DFT results

DFT-PBEsol run on WGe2 (I4/mmm, tetragonal), point defect v(W)^0, 48-atom supercell finished: density of states within about 0.4 eV of the Fermi level = 0.225 states/eV per atom
DFT-PBEsol run on PdTh (Pnma, orthorhombic), point defect Au(Pd), sublattice concentration 1/16 finished: density of states within about 0.4 eV of the Fermi level = 0.889 states/eV per atom
rev-vdW-DF2 run on NiRuBaAs2 (I-4m2, tetragonal), point defect v(Ru)^0, 25-atom supercell finished: density of states within about 0.4 eV of the Fermi level = 0.710 states/eV per atom
DFT-PBEsol run on Ni3Pt3Fe2 (P4mm, tetragonal) finished: density of states within about 0.4 eV of the Fermi level = 0.986 states/eV per atom, spin polarisation near the Fermi level = -47.83 %, largest spin moment on one atom = 3.026 μB